DFT results

[r2SCAN+U and HSE06] magnesium iron palladium oxide (MgFe2PdO6) (R3, rhombohedral): frequency ω of the strongest infrared-active mode = 504 cm⁻¹, intensity of the strongest infrared line = 2188 km/mol, IR intensity summed over all modes = 9010 km/mol, highest polar LO phonon frequency = 690 cm⁻¹
[r2SCAN+U and HSE06] KCoPO4·H2O (Pc, monoclinic): frequency ω of the strongest infrared-active mode = 3500 cm⁻¹, intensity of the strongest infrared line = 1325 km/mol, IR intensity summed over all modes = 6589 km/mol, highest polar LO phonon frequency = 3535 cm⁻¹
[r2SCAN] lanthanum yttrium oxide (LaYO3) (Ibca, orthorhombic): frequency ω of the strongest infrared-active mode = 327 cm⁻¹, intensity of the strongest infrared line = 764 km/mol, IR intensity summed over all modes = 4405 km/mol, highest polar LO phonon frequency = 589 cm⁻¹
[r2SCAN+U and HSE06] calcium manganese fluoride (CaMn2F6) (P4_2/mnm, tetragonal): frequency ω of the strongest infrared-active mode = 295 cm⁻¹, intensity of the strongest infrared line = 763 km/mol, IR intensity summed over all modes = 2345 km/mol, highest polar LO phonon frequency = 501 cm⁻¹
[r2SCAN] hafnium zirconium oxide (HfZrO4) (I4_1/a, tetragonal): frequency ω of the strongest infrared-active mode = 452 cm⁻¹, intensity of the strongest infrared line = 3366 km/mol, IR intensity summed over all modes = 6931 km/mol, highest polar LO phonon frequency = 735 cm⁻¹
[r2SCAN] delafossite CuGaO2 (R-3m): frequency ω of the strongest infrared-active mode = 388 cm⁻¹, intensity of the strongest infrared line = 1377 km/mol, IR intensity summed over all modes = 2116 km/mol, highest polar LO phonon frequency = 755 cm⁻¹
[r2SCAN+rVV10 and r2SCAN] PbS3 (P21/m): frequency ω of the strongest infrared-active mode = 103 cm⁻¹, intensity of the strongest infrared line = 638 km/mol, IR intensity summed over all modes = 1523 km/mol, highest polar LO phonon frequency = 665 cm⁻¹
[PBEsol+U] silver rhodium fluoride (Ag2RhF8) (C2/m, monoclinic): frequency ω of the strongest infrared-active mode = 571 cm⁻¹, intensity of the strongest infrared line = 910 km/mol, IR intensity summed over all modes = 3010 km/mol, highest polar LO phonon frequency = 635 cm⁻¹
[r2SCAN+rVV10 and r2SCAN] silver mercury aluminum selenide (AgHg2AlSe4) (I-42m, tetragonal): frequency ω of the strongest infrared-active mode = 349 cm⁻¹, intensity of the strongest infrared line = 629 km/mol, IR intensity summed over all modes = 1870 km/mol, highest polar LO phonon frequency = 361 cm⁻¹
[PBEsol+U] murdochite-type MnMg6O8: frequency ω of the strongest infrared-active mode = 417 cm⁻¹, intensity of the strongest infrared line = 5269 km/mol, IR intensity summed over all modes = 8537 km/mol, highest polar LO phonon frequency = 690 cm⁻¹
[r2SCAN] Ag4(SO4)Te (P213): frequency ω of the strongest infrared-active mode = 1020 cm⁻¹, intensity of the strongest infrared line = 1612 km/mol, IR intensity summed over all modes = 5163 km/mol, highest polar LO phonon frequency = 1139 cm⁻¹
[r2SCAN+rVV10 and r2SCAN] La2ZrSe5 (Pnma): frequency ω of the strongest infrared-active mode = 177 cm⁻¹, intensity of the strongest infrared line = 453 km/mol, IR intensity summed over all modes = 2797 km/mol, highest polar LO phonon frequency = 249 cm⁻¹
[PBEsol+U] scandium chromium vanadium oxide (Sc2CrVO6) (R3, rhombohedral): frequency ω of the strongest infrared-active mode = 461 cm⁻¹, intensity of the strongest infrared line = 3837 km/mol, IR intensity summed over all modes = 10668 km/mol, highest polar LO phonon frequency = 697 cm⁻¹
[r2SCAN+rVV10 and PBEsol+U] Ba2MnTeSe2 (Pnma): frequency ω of the strongest infrared-active mode = 114 cm⁻¹, intensity of the strongest infrared line = 180 km/mol, IR intensity summed over all modes = 1004 km/mol, highest polar LO phonon frequency = 238 cm⁻¹
[r2SCAN+U and HSE06] Sm2Mo2O7 (I41/a): frequency ω of the strongest infrared-active mode = 385 cm⁻¹, intensity of the strongest infrared line = 3974 km/mol, IR intensity summed over all modes = 13208 km/mol, highest polar LO phonon frequency = 666 cm⁻¹
[r2SCAN+U and HSE06] AuCrF6 (R-3): frequency ω of the strongest infrared-active mode = 507 cm⁻¹, intensity of the strongest infrared line = 1351 km/mol, IR intensity summed over all modes = 2429 km/mol, highest polar LO phonon frequency = 588 cm⁻¹
[r2SCAN and HSE06] barium magnesium iridium oxide (Ba2MgIrO6) (Fm-3m, cubic): frequency ω of the strongest infrared-active mode = 600 cm⁻¹, intensity of the strongest infrared line = 3377 km/mol, IR intensity summed over all modes = 9172 km/mol, highest polar LO phonon frequency = 700 cm⁻¹
[r2SCAN] 1:2 ordered perovskite Ta2CaBa3O9: frequency ω of the strongest infrared-active mode = 175 cm⁻¹, intensity of the strongest infrared line = 4013 km/mol, IR intensity summed over all modes = 16547 km/mol, highest polar LO phonon frequency = 836 cm⁻¹
[r2SCAN] AlSrB3O7 (Cmme, orthorhombic): frequency ω of the strongest infrared-active mode = 1227 cm⁻¹, intensity of the strongest infrared line = 2207 km/mol, IR intensity summed over all modes = 10838 km/mol, highest polar LO phonon frequency = 1383 cm⁻¹
[r2SCAN and HSE06] rhodium ruthenium fluoride (RhRuF6) (R-3, rhombohedral): frequency ω of the strongest infrared-active mode = 547 cm⁻¹, intensity of the strongest infrared line = 1263 km/mol, IR intensity summed over all modes = 2175 km/mol, highest polar LO phonon frequency = 631 cm⁻¹
[r2SCAN] gallium vanadium oxide (GaVO4) (Cmcm, orthorhombic): frequency ω of the strongest infrared-active mode = 668 cm⁻¹, intensity of the strongest infrared line = 1528 km/mol, IR intensity summed over all modes = 5222 km/mol, highest polar LO phonon frequency = 1032 cm⁻¹
[r2SCAN] CsHf2(PO4)3 (R-3c): frequency ω of the strongest infrared-active mode = 1004 cm⁻¹, intensity of the strongest infrared line = 8640 km/mol, IR intensity summed over all modes = 19463 km/mol, highest polar LO phonon frequency = 1210 cm⁻¹
[r2SCAN+rVV10 and HSE06] C6H4Cl2N2Ni (Pnma): frequency ω of the strongest infrared-active mode = 235 cm⁻¹, intensity of the strongest infrared line = 151 km/mol, IR intensity summed over all modes = 1024 km/mol, highest polar LO phonon frequency = 3219 cm⁻¹
[r2SCAN+U and HSE06] magnesium vanadium oxide (MgV2O4) (C2/c, monoclinic): frequency ω of the strongest infrared-active mode = 406 cm⁻¹, intensity of the strongest infrared line = 1063 km/mol, IR intensity summed over all modes = 6653 km/mol, highest polar LO phonon frequency = 765 cm⁻¹
[r2SCAN+U and HSE06] CrFeO4F (C2/c, monoclinic): frequency ω of the strongest infrared-active mode = 890 cm⁻¹, intensity of the strongest infrared line = 2029 km/mol, IR intensity summed over all modes = 7498 km/mol, highest polar LO phonon frequency = 1036 cm⁻¹
[PBEsol+U] strontium iridium oxide (Sr2Ir3O8) (C2/m, monoclinic): frequency ω of the strongest infrared-active mode = 524 cm⁻¹, intensity of the strongest infrared line = 2181 km/mol, IR intensity summed over all modes = 7212 km/mol, highest polar LO phonon frequency = 615 cm⁻¹
[r2SCAN+U and HSE06] α-FeF3: frequency ω of the strongest infrared-active mode = 505 cm⁻¹, intensity of the strongest infrared line = 741 km/mol, IR intensity summed over all modes = 1819 km/mol, highest polar LO phonon frequency = 673 cm⁻¹
[r2SCAN] yttrium magnesium palladium oxide (Y2MgPdO6) (P2_1/c, monoclinic): frequency ω of the strongest infrared-active mode = 472 cm⁻¹, intensity of the strongest infrared line = 943 km/mol, IR intensity summed over all modes = 7389 km/mol, highest polar LO phonon frequency = 688 cm⁻¹
[r2SCAN] lithium bismuth oxide (Li5BiO5) (C2/m, monoclinic): frequency ω of the strongest infrared-active mode = 568 cm⁻¹, intensity of the strongest infrared line = 954 km/mol, IR intensity summed over all modes = 6660 km/mol, highest polar LO phonon frequency = 751 cm⁻¹
[r2SCAN+rVV10 and r2SCAN] cotunnite-type SnCl2: frequency ω of the strongest infrared-active mode = 44 cm⁻¹, intensity of the strongest infrared line = 353 km/mol, IR intensity summed over all modes = 863 km/mol, highest polar LO phonon frequency = 260 cm⁻¹
[r2SCAN] CdGeAsP (Cc): frequency ω of the strongest infrared-active mode = 367 cm⁻¹, intensity of the strongest infrared line = 174 km/mol, IR intensity summed over all modes = 970 km/mol, highest polar LO phonon frequency = 378 cm⁻¹
[r2SCAN] indium aluminum phosphide (In3AlP4) (P-43m, cubic): frequency ω of the strongest infrared-active mode = 395 cm⁻¹, intensity of the strongest infrared line = 1617 km/mol, IR intensity summed over all modes = 3362 km/mol, highest polar LO phonon frequency = 419 cm⁻¹